Simulation summary

TM predicts that Au4Ag2ZnCd (I4/mmm, no. 139) (remark: doubtful: the cell and its end members may not have kept one structure) has a formation energy referenced to the P4/mmm phases of Au2AgZn and Au2AgCd of 20.91 meV/atom.